the reaction CH3CCH3* → CH3CCH2* + H* on Al-terminated Ni2Al3(10-11) | optB88-vdW//rev-vdW-DF2 (remark: not checked against measurements) | energy change of the surface reaction, each species adsorbed on its own: 0.06 eV
free-standing (100) film of 6 cation layers cut from body-centred tetragonal (P42/mnm) AlN, indexed on a 5.3 × 5.3 × 3.1 Å cell, 2×1 cell, with 3 H2O taken up on each face per 33 Å² cell | PBEsol on r2SCAN+rVV10 geometries (remark: not checked against measurements; sensitive to the arrangement of H) | magnitude of the vacuum-level step across the film: 0.00 eV
aqueous-phase breaking of the Si–O bond in SiF-O by H3PO4 at a corner of the triangular prism Si6O9, on the edge linking its two triangles, the remaining corners H-terminated, as a cluster model of SiO2, 3 further explicit waters, etchant at 1 mol/L, associative path | ωB97M-V/SMD//B3LYP-D4 (remark: this method missed its lab check; the vibrations don't confirm a saddle) | Gibbs free energy of the fourth transition state (Si-O bond cleavage) relative to the separated reactants at 25 °C: 66.9 kJ/mol
amorphous ternary oxide containing indium and gallium in a mole ratio of 1 to 2, H atom (neighbours Ga at 1.63 Å (which has 4 O), Ga at 1.78 Å (4 O); nearest O at 2.32 and 2.35 Å) at interstitial H (charge -1; as H on metal; nearest metals Ga at 1.6 Å, Ga at 1.8 Å, Ga at 2.9 Å, Ga at 3.1 Å and In at 3.2 Å) | DFT-r2SCAN (remark: such values missed their lab check, which had only other elements; a learned potential made the glass; usually not the lowest form at this charge; includes a lasting rearrangement of the glass) | ²H QCC (C_Q): 0.091 MHz | ηQ: 0.08
MoSi2 [I4/mmm, No. 139], Sb at the Mo position, rich limits set by the pure elements or spontaneous vacancies, ignoring other compounds | PBEsol on r2SCAN geometries (remark: not checked against measurements; may not be converged with the cell's size) | Sb impurity formation energy in the Mo-rich limit, referenced to bulk Sb: 6.91 eV | Sb impurity formation energy in the Si-rich limit, referenced to bulk Sb: 5.10 eV
zinc-blende BN, pair made of Si at the B position and a N vacancy, charge 0, spin 1, about C3v symmetry, nucleus: B with 3 N at 1.54 to 1.56 Å and 1 Si at 2.18 Å, 2.18 Å from the atom with the most spin, mean of 3 alike | DFT-HSE06 | ¹¹B quadrupolar coupling constant CQ: 0.47 MHz | quadrupolar asymmetry parameter ηQ: 0.12 | atomic spin population (Voronoi partitioning): 0.357 electrons | PAW-sphere s spin population of the atom: 0.039 electrons | site-projected net spin of p character (PAW sphere): 0.187 electrons
alpha-quartz SiO2 [P3221, No. 154], pair made of P at the Si position and P at the Si position, net spin 1 μB at charge +1 and 0 μB at charge 0 | DD-r2SCAN + one-dimensional multiphonon theory with HSE06 coupling (remark: one charge is never the lowest (negative U); one vibration describes it poorly; other routes probably dominate; such values missed their lab check badly, and real capture can be far faster) | direct nonradiative multiphonon electron capture cross section at T = 300 K, initial charge state +1: 1.2e-19 cm²
sinoite (Si2N2O), Sc at the Si position, net spin 2 μB at charge +1 and 1 μB at charge 0 | DD-r2SCAN | (+/0) defect level above the top of the valence band: 0.92 eV | (+/0) defect level below the bottom of the conduction band: 7.13 eV
interstitial H near the interface of HfO2 on GaAs(110), 6.2 Å into the GaAs from interface 2, the lower (110) face of GaAs against HfO2, bonded to 1 As + 1 Ga at charge +1, bonded to 1 Ga at charge -1 | DFT-HSE06 (remark: one site in one model; its depth differs with its charge; this method missed its lab check; includes rebonding) | mass-weighted displacement ΔQ between charge states +1 and -1: 10.4 amu^½ Å
m-HfO2, pair made of Si at the Hf position and W at the Hf position, net spin 1 μB at charge +1 and 2 μB at charge 0, in a metastable form at charge +1 | DFT-HSE06 | (+/0) defect level above the top of the valence band: 3.35 eV | (+/0) defect level below the bottom of the conduction band: 2.37 eV
rutile TiO2, Rh at the Ti position, charge +1, spin 1, about Cs symmetry, nucleus: Ti with 6 O at 1.92 to 2.04 Å, 2.99 Å from the atom with the most spin, mean of 2 alike | DFT-HSE06 (remark: hardly checked against measurements for such a metal) | ⁴⁷Ti hyperfine matrix eigenvalue with the smallest absolute value: 0.22 MHz | principal titanium-47 hyperfine parameter of intermediate magnitude: 0.66 MHz | ⁴⁷Ti hyperfine matrix eigenvalue with the largest absolute value: 0.68 MHz | core spin-polarisation contribution to the ⁴⁷Ti Fermi contact term: -0.22 MHz
amorphous InGaZnO_x (In/Ga/Zn molar ratio 1/2/1), O atom (bonded to 2 In and 2 Zn; 3.66 Å from the defect) at an O vacancy (charge +2; the missing O was bonded to 2 Ga and 1 Zn; nearest metals Zn at 2.1 Å, Ga at 2.3 Å, Ga at 2.9 Å, Ga at 3.0 Å and Zn at 3.7 Å) | LAK on r2SCAN geometries (remark: such values missed their lab check; a learned potential made the glass) | C_Q(¹⁷O): -3.84 MHz
coherent rutile TiO2/ZrO2 multilayer with periodic (101) stacking, 3 and 1 cation planes in turn, stress-free, space group P21/c | DFT-PBEsol (remark: not checked against measurements; the rutile cell can't hold a distortion that may lower it) | min. optical phonon freq. at Γ (48 atoms/cell, no NAC): 20 cm^-1 | highest optic-mode wavenumber at the Brillouin-zone centre (cell of 48 atoms, LO–TO splitting omitted): 790 cm^-1
TaN(100) (cubic, clean, distorted), surface N atom (bonded to 5 Ta, and to Si of the adsorbate; 0.5 Å below the adsorbate-free surface's top heavy atom) beside intact adsorbed trisilylamine, coverage 0.65 per nm² | r2SCAN on r2SCAN+rVV10 geometries (remark: the thin slab distorts; the surface is metastable, as it has a lower form; at best metastable, as a reacted form is lower; a bond of the surface opens) | ground-state Bader charge of N: -1.99 e | Q_Bader of N (final state, incl. core-hole charge): -1.60 e
amorphous ternary oxide containing indium and gallium in a mole ratio of 1 to 5, Ga atom (neighbours O at 1.88, 1.88, 1.89 and 1.90 Å; nearest metal Ga at 2.97 Å; 3.92 Å from the defect) at an O vacancy (charge +2; the missing O was bonded to 3 Ga; nearest metals Ga at 1.9 Å, Ga at 1.9 Å, Ga at 2.0 Å, Ga at 3.5 Å and Ga at 3.6 Å) | HSE06 on r2SCAN geometries (remark: such values missed their lab check; a learned potential made the glass) | ⁷¹Ga C_Q: 19.8 MHz | ηQ: 0.76
the transition state of the gas-phase insertion RuOF4 + SiF2 → RuO(SiF3)F3, singlet path | ωB97X-V | modulus of the imaginary frequency ω‡: 108 cm^-1 | q_Hirshfeld (first reactant fragment): -0.07 e
Ge(100)-(2×1) with 0.5 ML SH and 0.5 ML H (one of each on every dimer, SH all on one side of the row), band of the torsion of SH bonded to Ge (one mode per cell) at the reacting site after the step S-H* + Hf(NMe2)4 → S-Hf(NMe2)3* + HNMe2, 1.3 nm² cell | DFT-PBEsol (remark: the product may have lower forms) | harmonic frequency: 405 cm^-1
SiH2CH3* on Ni–Si-terminated NiSi(111) with 1.9 preadsorbed Cp groups per nm², 1.54 nm² cell | rev-vdW-DF2 | adsorbate net charge from Bader charge analysis: -0.01 e | work-function difference between the surface with and without the adsorbate: 0.16 eV | highest harmonic vibrational frequency of the adsorbate: 3017 cm^-1
rearranged form of bare β-Ga2O3(010), then modified (O replaced by 2 Cl: 0.7 per nm²), recoil ejection of Cl from the surface, kick along the outward normal to the Cl atom, which has 2 Cl-Ga bonds to the surface and is outermost, 1.37 nm² cell at 0 K | r2SCAN molecular dynamics (remark: not checked against measurements) | outward E_kin of Cl after escape (estimate for 5.854 eV recoil): 0.21 eV | outward E_kin of Cl after escape (estimate for 6.79 eV recoil): 1.36 eV
Mo3Si [Pm-3n, No. 223], Ge at the Si position, rich limits set by the pure elements or spontaneous vacancies, ignoring other compounds | PBEsol on r2SCAN geometries (remark: not checked against measurements) | Ge impurity formation energy in the Mo-rich limit, referenced to bulk Ge: -0.80 eV | Ge impurity formation energy in the Si-rich limit, referenced to bulk Ge: 0.68 eV
Si(100)-(2×1) with 0.5 ML OH and 0.5 ML H (one of each on every dimer, OH all on one side of the row), those unreacted O-H bonds that were held in place (2 per cell) around the step O-H* + O-HfCl3* → (O)2HfCl2* + HCl (earlier: HfCl4 binds at O-H and loses Cl as HCl), 1.2 nm² cell | finite-field PBEsol (remark: not checked against measurements; the product may have lower forms; each bond is taken as a local mode) | total integrated IR intensity of their stretching bands after the step (out-of-plane polarization): 29 km/mol
amorphous In-Ga-Zn oxide (In:Ga:Zn = 2:3:1), O atom (bonded to 2 In, 1 Ga and 1 Zn; to 1 In, 1 Ga and 1 Zn without the defect; 3.74 Å from the defect) at interstitial H (charge -1; as a hydroxyl; nearest metals Zn at 2.4 Å, In at 2.5 Å, In at 2.5 Å, Ga at 2.7 Å and Ga at 2.7 Å) | HSE06 on r2SCAN geometries (remark: such values missed their lab check; a learned potential made the glass; metals trap two of the electrons, and in HSE06 such forms are almost never as stable as charge +1) | C_Q(¹⁷O): -4.49 MHz
amorphous ternary oxide containing indium and gallium in a mole ratio of 2 to 1, In atom (bonded to 5 O; 3.70 Å from the defect) at interstitial H (charge -1; as a hydroxyl; nearest metals Ga at 2.5 Å, In at 2.6 Å, In at 2.7 Å, Ga at 2.8 Å and In at 3.5 Å) | DFT-r2SCAN (remark: such values missed their lab check, which had only other elements; a learned potential made the glass; it may ionize in a larger cell; metals trap two of the electrons, and in HSE06 such forms are almost never as stable as charge +1) | ¹¹⁵In NQCC (C_Q): -365 MHz | ηQ: 0.78
β-Ga2O3 (C2/m) with substitutional Lu_Ga at a concentration of 1.6×10²¹ cm⁻³ (4.17% of Ga sites), periodic array of neutral dopants, site beside 6 O, at the undoped r2SCAN lattice, site symmetry m, no spin-orbit coupling | HSE06 on r2SCAN geometries (remark: not checked against measurements) | CB group velocity divided by that of the pristine host, corrected for supercell folding and taken at the level one electron per impurity atom would reach: 1 | spectral weight of the unfolded conduction band at the level corresponding to one electron per dopant: 96 % | relative Lu weight in conduction-band states at the one-electron-per-dopant filling level: 0.8 % | projected weight of the undoped conduction band on the atom to be replaced, at the level one electron per dopant would reach: 2.1 %
F on N's site with added H near the interface of Si3N4 on the polar faces of GaN, 3.2 Å into the GaN from interface 1, the Ga face, (0001), of GaN against Si3N4 | DFT-HSE06 (remark: one site in one model; a metastable level; its depth differs with its charge; this method missed its lab check) | +3/+2 trap level above the GaN valence band edge: 2.34 eV | +2/+1 trap level above the GaN valence band edge: 0.29 eV
α-Al2O3 [R-3c, No. 167], pair made of Ge at the Al position and Si at the Al position, in its lowest form at each charge | DD-r2SCAN (remark: the pair may not be bound; not checked against measurements) | V_rel (q = +2, EF = VBM): -0.5 Å3 | relaxation volume of the defect with charge +2, electron chemical potential at the CBM: 15.6 Å3 | ∂E^f/∂ε_biax, (001) plane, tensile ε > 0, q = +2, EF = VBM: 185 meV/% | strain derivative of the defect formation energy for uniaxial stress along [100] (tensile strain positive), charge state +2, EF at the VBM, minimum over defect orientations: 65 meV/% | max. dE_f/dε over orientations (uniaxial stress ∥ [100], tensile ε > 0, q = +2, EF = E_VBM): 66 meV/%
additional W atom in F-doped silica glass (SiOF) with 7% F, charge +1, mean over cells' lowest sites | DFT-r2SCAN (remark: this method missed its lab check; the glass is a bond-switching model) | shortest interatomic distance from W: 1.87 Å
Ni [Fm-3m, No. 225], freestanding NW (wire axis ∥ [100], D = 0.48 nm), 6 atoms per repeat | DFT-PBEsol | electronic density of states at the Fermi energy, N(EF): 1.73 states/(eV atom)
Sn/Pd(100) (single adatom) | DFT-PBEsol | energy change for site exchange with a surface atom: 0.130 eV
N2H4* → 2 NH2* on PF3-precovered Ir(111) (2.9 PF3/nm²), 1.03 nm² cell | harmonic transition-state theory on optB88-vdW//rev-vdW-DF2 (remark: the same calculation in rev-vdW-DF2 missed its lab check on clean surfaces' barriers; the barrier may be too low, as DFT didn't follow the whole path) | log10 of the forward rate constant in s⁻¹ at 200 °C: 10.7 | log10 of the forward rate constant in s⁻¹ at 300 °C: 11.1 | log10 of the forward rate constant in s⁻¹ at 400 °C: 11.4 | base-10 logarithm of the per-site reverse rate constant in s⁻¹ at 300 °C and unit coverages: 2.2
Rh [Fm-3m, No. 225], (13 11 -1)-oriented surface, unreconstructed, vicinal to (110) | r2SCAN+rVV10 on rescaled PBEsol geometries (remark: not checked against measurements; run without spin, though a magnetic state lies lower) | E_vac − EF: 4.62 eV
zinc-blende GaP [F-43m, No. 216], Zn at the Ga position, charge -1, atom: P with 3 Ga at 2.34 Å and 1 Zn at 2.35 Å, 2.3 Å from the defect | r2SCAN ΔSCF (remark: such values missed their lab check, which had only other elements; one k-point can split like atoms by about 0.3 eV) | ΔBE(P 2p) vs. defect-free bulk: -0.61 eV | initial-state P 2p binding-energy shift with respect to the pristine crystal: -0.65 eV | core-hole screening component of the phosphorus 2p XPS chemical shift vs. the defect-free crystal: 0.04 eV